Calculated properties

Crystal  Symmetry  System  Functional  Remark  Result
gas-phase reaction Rh(hfac)(CO)2 → Rh(CO)2 + hfac  -  hfac: hexafluoroacetylacetonato  ωB97M-V//PBE0-D3(BJ)  not checked against measurements  ΔH_diss(298 K) of the bond 427.4 kJ mol⁻¹; free energy change ΔG for the reaction at 298 K, 1 bar 358 kJ mol⁻¹; free energy change ΔG for the reaction at 500 K, 1 bar 310 kJ mol⁻¹; free energy change ΔG for the reaction at 700 K, 1 bar 261 kJ mol⁻¹
cubic diamond (C)  -  H at an interstitial site (H_{i}), zero net charge, N↑ − N↓ = 1  HSE06  from a small supercell, whose images affect the defect strongly  minimum principal value of the onsite force-constant tensor Φ_ii of the hydrogen atom 3.9 eV/Å²; H self-force constant in the principal direction of intermediate stiffness 3.9 eV/Å²; on-site force constant of H along the stiffest direction 26.3 eV/Å²
Mo  Im-3m  interstitial C paired with Ti substituting for Mo, supercell of 108 sites, pair distance 1.93 Å, 4 shared host neighbours, C with 5 neighbouring Mo  PBEsol on rescaled r2SCAN geometries  not checked against measurements; the interaction reaches far, so further shells and periodic images may matter  binding energy (positive for attraction) 0.272 eV
the reaction Ru(cod)(CO)3(g) + 8 NH3(g) → Ru(s) + 8 HCN(g) + 3 CO(g) + 14 H2(g)  -  cod: 1,5-cyclooctadiene  ωB97M-V with measured sublimation enthalpies  this method missed its lab check  enthalpy of reaction at 298 K 15.84 eV